Crystal & Case & Functional & Remark & Result \\
\hline
Al(CH₃)₃* + TaBr₅* → Al(CH₃)₃Br* + TaBr₄* on Al₃Ta(110) (Al termination) & - & r2SCAN+rVV10//rev-vdW-DF2 & this method puts whole depositions too far uphill & reaction energy relative to isolated adsorbed species, without coadsorbate interactions -0.41 eV \\
the reaction MoO2Cl2* → MoOCl2* + O* on Mo(110) precovered with 6.2 O per nm² & 1.12 nm² cell & optB88-vdW//rev-vdW-DF2 & this method puts whole depositions too far uphill; the layer rearranges into a higher form than its reference, and a lower one may exist; an adsorbed state may be short-lived; it may split as it lands & reaction energy relative to isolated adsorbed species, without coadsorbate interactions 0.12 eV \\
WF₆_ads → WF₅_ads + F_ads on silicon-terminated tetragonal WSi₂(112) & - & RPBE//rev-vdW-DF2 & this method puts whole depositions too far uphill & reaction energy relative to isolated adsorbed species, without coadsorbate interactions -1.07 eV \\
release of N,N'-dimethylacetamidinate from adsorbed Al(Me-amd)(C₂H₅)₂ as Me-amd*, leaving Al(C₂H₅)₂*, on Al/Ni-terminated NiAl(110) & Me-amd: N,N'-dimethylacetamidinate & r2SCAN+rVV10//rev-vdW-DF2 & this method puts whole depositions too far uphill & reaction energy relative to isolated adsorbed species, without coadsorbate interactions 0.12 eV \\
OH-terminated wz-CoO(0001), 5.7 bridge-bonded OH per nm², a model for cobalt's native oxide & reaction O-H* + Ru(EtCp)2 → O-Ru(EtCp)* + EtCpH (Ru(EtCp)2 = bis(ethylcyclopentadienyl)ruthenium) at a full inhibitor layer of aniline (bound by aniline + OH* → C6H6N* + H2O; 3.6 per nm²), 1.40 nm² cell & r2SCAN+rVV10 & not checked against measurements; other bonds change too & adsorbed-product state energy with respect to the isolated reactants 1.27 eV; reaction energy including product desorption, relative to the separated reactants 1.42 eV \\
dissociation of adsorbed Al(CH₃)₂ClF into adsorbed Al(CH₃)₂F and an adsorbed Cl atom on Al-terminated γ-TiAl(110) & - & rev-vdW-DF2 & this method puts whole depositions too far uphill & reaction energy relative to isolated adsorbed species, without coadsorbate interactions 0.19 eV \\
reaction BF* + H* → HF* + B* on W(110) & - & r2SCAN+rVV10//rev-vdW-DF2 & not checked against measurements & reaction energy relative to isolated adsorbed species, without coadsorbate interactions 2.09 eV \\
the reaction Rh(MeCp)* + H* → Rh* + MeCpH* on Rh(111) & MeCpH: 1-methylcyclopentadiene & RPBE//rev-vdW-DF2 & this method puts whole depositions too far uphill & reaction energy relative to isolated adsorbed species, without coadsorbate interactions 1.34 eV \\
TiN (100), bare & reaction Mo(cht)(CO)3 → MoC10H8O3* (in which its C bonds to the surface's N; Mo(cht)(CO)3 = tricarbonyl(cycloheptatriene)molybdenum), 1.16 nm² cell & rev-vdW-DF2//r2SCAN+rVV10 & not checked against measurements & adsorbed-product state energy with respect to the isolated reactants -1.20 eV \\
reaction Ir(EtCp)(CO)2* + H* → Ir(CO)2* + EtCpH* on Ir(111) & EtCpH: 1-ethylcyclopentadiene & r2SCAN+rVV10//rev-vdW-DF2 & this method puts whole depositions too far uphill & reaction energy relative to isolated adsorbed species, without coadsorbate interactions 0.25 eV \\
TaNI₂(a) + H(a) → TaNI(a) + HI(a) on an ε-TaN(101̄1) slab terminated by N atoms & - & RPBE//rev-vdW-DF2 & this method puts whole depositions too far uphill & reaction energy relative to isolated adsorbed species, without coadsorbate interactions 2.30 eV \\
CH₂NH₂ dissociation into CH₂ and NH₂ on the Ni-terminated (100) surface of δ-Ni₂Si (lattice axes b < a < c) & - & optB88-vdW//rev-vdW-DF2 & not checked against measurements & reaction energy relative to isolated adsorbed species, without coadsorbate interactions -0.23 eV \\
step with initial state cyclo[C(C(CH₃)₂)CHCHC(CH₃)(O)CHCH]* and final state cyclo[C(C(CH₂)(CH₃))CHCHC(CH₃)(O)CHCH]* + H* on Ru (101̄1) & - & optB88-vdW//rev-vdW-DF2 & not checked against measurements & reaction energy relative to isolated adsorbed species, without coadsorbate interactions -0.44 eV \\
elementary step cyclo[CCHCHCHCH]_ads → CHCHCHCHC_ads at the Al/Rh-terminated RhAl(110) surface & - & RPBE//rev-vdW-DF2 & not checked against measurements & reaction energy relative to isolated adsorbed species, without coadsorbate interactions 0.50 eV \\
a-Si₃N₄ surface bearing 4.3 NH₂ groups and 4.3 NH groups per nm² & reaction C5H7O2* + H* → Hacac at a full inhibitor layer of acetylacetone (enol) (bound by Hacac + NH2* → C5H7O2* + NH3; 3.4 per nm²), 1.16 nm² cell & ωB97M-V//r2SCAN+rVV10 & r2SCAN+rVV10 missed its lab check on layers' densities and losses; its edge-sharing tetrahedra may be unusually reactive; one patch of a glass that a learned potential made; the product isn't quite the equation's; the slab has a lower form & reaction energy to the separated products 4.01 eV \\
reaction CH2CH* → CH2C* + H* on Si-terminated ZrSi2(021) (axes c < a < b) & - & rev-vdW-DF2 & not checked against measurements & reaction energy relative to isolated adsorbed species, without coadsorbate interactions 0.28 eV \\
Nb(110) with 0.8 Cl/nm² on the terrace & etch step *NbOCl + *Cl → NbOCl2(g) (the Nb is an adatom, and takes Cl from the terrace), 1.23 nm² cell & RPBE//r2SCAN+rVV10 & not checked against measurements; the open-shell product is less sure & reaction energy to the separated products 3.63 eV; desorption energy of the gaseous reaction product 3.30 eV \\
a-HfO₂ (6.7 OH/nm²) & reaction O-H* + butanal → O-(butanal·H)*, 1.19 nm² cell & HSE06-D3(BJ)//r2SCAN+rVV10 & not checked against measurements; includes a surface proton's move; one patch of a glass that a learned potential made; other bonds change too & adsorbed-product state energy with respect to the isolated reactants -0.75 eV \\
GaN(0001), with three Cl for every four top Ga atoms & etch step *GaCl2 + *N + HF(g) + H2O(g) → *GaCl2-F + *N-H + H2O(g) (HF splitting its H-F bond over GaCl2 and N, with H2O as the proton's relay), 1.05 nm² cell & RPBE//r2SCAN+rVV10 & not checked against measurements; other bonds change too; the polar slab has an unscreened field; the product isn't quite the equation's & reaction energy at infinite separation of both reactants and products 1.20 eV; reaction energy before product desorption, relative to the separated reactants 1.05 eV; desorption energy of the gaseous reaction product 0.16 eV \\
reaction TiCp2* → Ti(cyclo[CCHCHCHCH])(Cp)* + H* on Si-terminated C54-TiSi2(111) & - & r2SCAN+rVV10//rev-vdW-DF2 & this method puts whole depositions too far uphill & reaction energy relative to isolated adsorbed species, without coadsorbate interactions -0.50 eV \\
α-cristobalite SiO2(101) with 4.9 Cl per nm² & reaction aniline → NHPh* + H* (by N-H scission, opening one of the surface's Si-O bonds), 1.63 nm² cell & optB88-vdW//r2SCAN+rVV10 & not checked against measurements & adsorbed-product state energy with respect to the isolated reactants 0.62 eV \\
H-passivated Si(100)-2×1 with each dimer atom bonded to one H & reaction Si-H* + Ru(C6H6)(chd) → Si-Ru(C6H6)(chd·H)* (Ru(C6H6)(chd) = (benzene)(1,3-cyclohexadiene)ruthenium), 1.18 nm² cell & r2SCAN+rVV10 & not checked against measurements & adsorbed-product state energy with respect to the isolated reactants -0.64 eV \\
native oxide of molybdenum, modeled as amorphous MoO₃ with 4.1 OH per nm² & reaction [C2H3O2]* + HfCl4 → Cl* + [C2H3O2]HfCl3* at a full inhibitor layer of acetic acid (bound by AcOH + OH* → C2H3O2* + H2O; 4.1 per nm²), 1.46 nm² cell & r2SCAN+rVV10 & not checked against measurements; a surface atom is drawn up, over an unknown barrier; in the adsorbed product the ligand only bridges to the surface; one patch of a glass that a learned potential made; other bonds change too; the reference layer relaxed to a lower form & adsorbed-product state energy with respect to the isolated reactants -1.26 eV \\
splitting of surface-bound C₂H₄ into 2 surface-bound CH₂ fragments on silicon-terminated CoSi₂(111) & - & r2SCAN+rVV10//rev-vdW-DF2 & not checked against measurements & reaction energy relative to isolated adsorbed species, without coadsorbate interactions -0.01 eV \\